Simulation summary

ordered Sc0.5In0.5N (C2, no. 5) / DFT-PBE / a: 5.670 Å / lattice constant b: 9.760 Å / lattice constant c: 5.670 Å
GaAl2 (C2/m, no. 12) / DFT-PBEsol / a: 14.74 Å / lattice constant b: 2.936 Å / lattice constant c: 4.845 Å
InGa2As3 (Cm, no. 8), +0.8% biaxial epitaxial strain on (10-10), i.e. {211} referred to the cubic parent cell / DFT-PBEsol / a: 7.062 Å / lattice constant b: 4.137 Å / lattice constant c: 10.17 Å
MoReSn2S8 (P3m1, no. 156) / PBE+D3(BJ) / a: 3.392 Å / lattice constant c: 23.58 Å
Nb6AsP5 (Imm2, no. 44) / DFT-PBEsol / a: 3.344 Å / lattice constant b: 9.999 Å / lattice constant c: 11.34 Å / density: 6.895 g/cc / ⟨dNN⟩: 2.517 Å / smallest interatomic separation: 2.482 Å
MnCo2Pd (P4mm, no. 99) / DFT-PBE / a: 2.747 Å / lattice constant c: 6.820 Å / density: 9.011 g/cc / ⟨dNN⟩: 2.507 Å / smallest interatomic separation: 2.397 Å
Fe3Co5Pt8 (Amm2, no. 38), substitutional manganese on the cobalt site (site 1 of 5), Mn doping level: 20% / DFT-PBEsol / a: 2.678 Å / lattice constant b: 5.362 Å / lattice constant c: 29.59 Å / average bond length at the dopant site (12 nearest neighbors): 2.673 Å / change in cell volume per atom: 1.125 %
CoAgSi4 (R-3m) / DFT-PBEsol / a: 3.793 Å / lattice constant c: 21.77 Å / density: 5.125 g/cc / ⟨dNN⟩: 2.333 Å / smallest interatomic separation: 2.242 Å
cubic perovskite ScRh3B / DFT-PBE / a: 4.119 Å; vs experiment: a = 4.078 Å (antiperovskite)
titanium trialuminide (Cmmm, no. 65) / DFT-r2SCAN / a: 5.466 Å / lattice constant b: 8.263 Å / lattice constant c: 2.823 Å
ordered Ta0.6Nb0.4C (C2/m, no. 12) / DFT-PBEsol / a: 10.43 Å / lattice constant b: 3.143 Å / lattice constant c: 7.700 Å / β (conventional cell): 119.5 degrees
Sr2InAl7 (C2) / DFT-r2SCAN / a: 6.357 Å / lattice constant b: 11.24 Å / lattice constant c: 6.441 Å
CaGa2P2 (P6_3/mmc, no. 194) / DFT-PBE / a: 3.869 Å / lattice constant c: 16.53 Å; vs experiment: a = 3.824, c = 16.393 Å (hexagonal, single crystal, 200 K)
ordered Hf0.4Zr0.2Ti0.4N (R3m, no. 160) / DFT (LDA) / a: 3.092 Å / lattice constant c: 37.77 Å
ordered Mg0.4Zn0.6S (R3m, no. 160) / DFT-PBEsol / a: 3.860 Å / lattice constant c: 47.65 Å / density: 3.282 g/cc / ⟨dNN⟩: 2.349 Å / smallest interatomic separation: 2.318 Å
ordered Ta0.8Nb0.2C (R-3m, no. 166), substitutional tungsten on the tantalum site (site 1 of 2), W doping level: 8.33% / DFT-PBE / a: 3.162 Å / lattice constant c: 38.76 Å / average bond length at the dopant site (6 nearest neighbors): 2.229 Å / change in cell volume per atom: -0.464 %